Computed values

PH₃* on Co/Si-terminated CoSi(100)
functional: rev-vdW-DF2
nearest surface Co distance from adsorbate P: 2.15 Å
phosphorus–hydrogen bond length in the adsorbate: 1.43 Å